First-principles data

formula; space group; system; method; lattice constant a [Å]; lattice constant b [Å]; lattice constant c [Å]; mean distance from the doped site to its 4 nearest neighbours [Å]; change in volume per atom [%]
Si3GeO8; C2; Al substituting for Si (site 1 of 2), 1 in 12; r2SCAN meta-GGA; 7.112; 7.103; 6.928; 1.734; 1.786